HfP<sub>2</sub> (space group P4/nmm, No. 129) was studied in DFT (LDA) (remark: doubtful: it includes the strain energy of another functional's geometry), where its formation enthalpy equals -1.0 eV per atom. Within DFT (LDA), Sr<sub>2</sub>IrH<sub>5</sub> (space group I4mm, No. 107) (under uniaxial strain of +1.2% in the [001] direction) is found to have a volume of 13 A^3/atom. Mo<sub>2</sub>SSe<sub>2</sub>Te (space group P3m1, No. 156) was studied in r2SCAN+rVV10, where its N(E) within ~0.2 eV of E<sub>F</sub> equals 0.399 states/eV per atom. Within optB88-vdW, Au<sub>2</sub>SnSb (space group R-3m, No. 166) is found to have a formation enthalpy of 0.0 eV per atom. La<sub>2</sub>PtO<sub>2</sub> (space group I4/mmm, No. 139) was studied in DFT-PBEsol, where its m<sub>h</sub>* (harmonic average over directions) equals 0.350 m0. Within DFT-PBEsol, Pb<sub>2</sub>HgSSe<sub>2</sub> (space group P3m1, No. 156) is found to have a formation enthalpy of -0.3 eV per atom. Within DFT (LDA), Sr<sub>2</sub>CaSbBrCl<sub>2</sub> (space group P4/mmm, No. 123) (remark: doubtful: it includes the strain energy of another functional's geometry) is found to have a formation enthalpy of -2.0 eV per atom. LaInS<sub>2</sub> (space group P6<sub>3</sub>/mmc, No. 194) was studied in MACE-MPA-0 (machine-learned potential), where its minimum optical phonon frequency ω<sub>min</sub> at the Γ point (imaginary modes negative) equals 24.98 cm^-1.